Simulation summary

- Mg7Zn (P-6m2), +1% uniaxial strain along [1-100], other dimensions held: SevenNet-0 (machine-learned potential) strain energy E_s 0.329 meV/atom, uniaxial stress (tension positive) 0.482 GPa
- MoGe2 (P6222), +1.5% biaxial strain in the (0001) plane, other dimensions held: DFT-r2SCAN strain energy E_s 7.769 meV/atom, avg. in-plane stress (+ = tension) 5.266 GPa
- Sr2Ca2MgCdP4 (#8), +2% [100] uniaxial strain: DFT-r2SCAN strain energy E_s 2.062 meV/atom, uniaxial stress (tension positive) 1.353 GPa
- Zn4AlGaO7 (P63/mmc), -3% biaxial strain in the (0001) plane: DFT-r2SCAN strain energy E_s 22.59 meV/atom, avg. in-plane stress (+ = tension) -11.31 GPa